Ni3Ag3Sn2 (space group P4mm), (001)-plane biaxial strain: -3.6%, cell clamped out of plane by PBEsol (remark: doubtful) -> strain energy E_s 38.61 meV atom⁻¹
Cr3FeCo4 (space group I4/mmm), -1.5% equibiaxial strain in (001) by PET-OMat-S (machine-learned potential) -> strain energy E_s 3.589 meV atom⁻¹, half-trace of the in-plane stress tensor (compression negative) -3.414 GPa
tetragonal PbO, uniaxial strain ∥ [110]: -1% by rVV10 -> strain energy E_s 0.693 meV atom⁻¹, uniaxial stress (+ tensile, − compressive) -1.069 GPa
V4CrMn (space group P4/mmm), (100)-plane biaxial strain: +2.4%, cell clamped out of plane by r2SCAN (remark: doubtful) -> strain energy E_s 22.02 meV atom⁻¹
TiIr (space group P4/mmm), -0.8% uniaxial strain along [001] by WC (remark: doubtful) -> strain energy E_s 0.986 meV atom⁻¹
Ag4Sn (space group C2/m), +2.4% biaxial strain in the (100) plane by MACE-MPA-0 (machine-learned potential) (remark: doubtful) -> strain energy E_s 3.346 meV atom⁻¹, half-trace of the in-plane stress tensor (compression negative) 1.055 GPa
LiAgAl2Sn2Se8 (space group Imm2), +0.5% uniaxial strain along [001] by r²SCAN+rVV10 -> strain energy E_s 0.068 meV atom⁻¹, uniaxial stress (+ tensile, − compressive) 0.194 GPa
Al3N2As (space group Cmc2_1), +0.75% equibiaxial strain in (001) by PET-OMAD-S (machine-learned potential) -> strain energy E_s 1.415 meV atom⁻¹, half-trace of the in-plane stress tensor (compression negative) 2.221 GPa
RuAl2 (space group I4/mmm), +1% uniaxial strain along [001], other dimensions held by SG4 -> strain energy E_s 1.108 meV atom⁻¹, uniaxial stress (+ tensile, − compressive) 2.719 GPa
La2OsRhSi4 (space group Amm2), +2% uniaxial deformation along [100], cell otherwise fixed by PET-OMAD-S (machine-learned potential) -> strain energy E_s 4.713 meV atom⁻¹, uniaxial stress (+ tensile, − compressive) 4.002 GPa
InGaMgO4 (space group R3m), -0.8% equibiaxial strain in (0001) by revTPSS -> strain energy E_s 1.459 meV atom⁻¹, half-trace of the in-plane stress tensor (compression negative) -2.169 GPa
Ag3Au3In2 (space group C2), +3% equibiaxial strain in (001) by MACE-MPA-0 (machine-learned potential) -> strain energy E_s 9.467 meV atom⁻¹, half-trace of the in-plane stress tensor (compression negative) 2.657 GPa
NaIn4I5 (space group R-3m), +3.6% equibiaxial strain in (0001) by PBEsol -> strain energy E_s 4.255 meV atom⁻¹, half-trace of the in-plane stress tensor (compression negative) 0.486 GPa
Sr4Ca2SnGeSe8 (space group C2/m), +2.4% [001]/[010] shear strain by r2SCAN -> strain energy E_s 2.499 meV atom⁻¹, shear component of the stress tensor 1.177 GPa
Ge2TeS3 (space group C2), uniaxial strain ∥ [010]: +0.5% by PET-OMat-S+D3(BJ) (machine-learned potential) -> strain energy E_s 0.046 meV atom⁻¹, uniaxial stress (+ tensile, − compressive) 0.117 GPa
Na5HF4 (space group C2/m), (010)-plane biaxial strain: +1%, cell clamped out of plane by r2SCAN -> strain energy E_s 0.638 meV atom⁻¹, half-trace of the in-plane stress tensor (compression negative) 1.105 GPa
CoRu5Sn6 (space group C2/m), +2.4% biaxial strain in the (001) plane by HSE06 (remark: doubtful: the reference from which the result counts may be unsound) -> strain energy E_s -10.86 meV atom⁻¹
CS2 (space group Pa-3), +0.8% equibiaxial strain in (001) by r²SCAN+D3(BJ) -> strain energy E_s 0.047 meV atom⁻¹, half-trace of the in-plane stress tensor (compression negative) 0.098 GPa
Sc3Hf2ZrRu3Ir3 (space group Imm2), (010)-plane biaxial strain: -2.25%, cell clamped out of plane by MACE-MPA-0 (machine-learned potential) -> strain energy E_s 23.82 meV atom⁻¹, half-trace of the in-plane stress tensor (compression negative) -10.60 GPa
Zr2Ti5C3N4 (space group R3m), +2.4% equibiaxial strain in (0001) by GFN1-xTB (tight binding) (remark: doubtful: the cell isn't fully relaxed) -> strain energy E_s 4.195 meV atom⁻¹, half-trace of the in-plane stress tensor (compression negative) 8.599 GPa
In4Al3P5As2 (space group R3m), uniaxial strain ∥ [11-20]: +3% by r2SCAN -> strain energy E_s 6.636 meV atom⁻¹, uniaxial stress (+ tensile, − compressive) 2.908 GPa
Hf3ZrFe4 (space group P4/mmm), +2.25% [110]/[001] shear strain by PET-OMat-S (machine-learned potential) -> strain energy E_s 1.527 meV atom⁻¹, shear component of the stress tensor 1.394 GPa
Cu2TiSe2Te (space group Imm2), +3% equibiaxial strain in (001) by PBEsol -> strain energy E_s 6.546 meV atom⁻¹, half-trace of the in-plane stress tensor (compression negative) 1.622 GPa
Ag2SnS2Te (space group Cmc2_1), +1.5% uniaxial deformation along [100], cell otherwise fixed by AM05 -> strain energy E_s 1.304 meV atom⁻¹, uniaxial stress (+ tensile, − compressive) 1.016 GPa